pristine (-111) facet of m-ZrO2, surface Zr atom (bonded to 6 O, and to O of the adsorbate; 1.2 Å below the adsorbate-free surface's top heavy atom) beside reacted SiMe3(OH) (split into C3H9OSi (on Zr) and H (on O)), coverage 0.75 per nm² | r2SCAN on r2SCAN+rVV10 geometries (remark: other products may be lower) | ground-state q_Bader(Zr) 2.66 e | final-state partial charge on Zr from Bader analysis, including the charge of the core hole 2.71 e